Simulation summary

We ran SCAN+rVV10 on an ordered Hf0.5Ti1.5P(100) slab (I4mm) (7.2 Å thin film) and found that its vacuum work function is 3.9 eV.

We ran DFT-LDA on a substitutional Sc impurity at the Ti site (Sc_{Ti}) in a sheet of Sn2TiS6 (1 out of 4) (remark: doubtful) and found that its vacuum work function is 6.9 eV.

When an AgPdMgSr(11-20) slab (R3m) (4.6 Å thin film) is calculated with HISS+SOC (remark: doubtful), the vacuum work function is 3.5 eV.

We ran DFT (PBEsol) on a Fe7W6(10-11) slab (R-3m) (12.0 Å thin film) and found that its vacuum work function is 4.5 eV.